Simulation summary

Ca2HfMnBi4 (space group P-4m2); DFT-PBEsol; formation energy from the elements: -0.35 eV atom⁻¹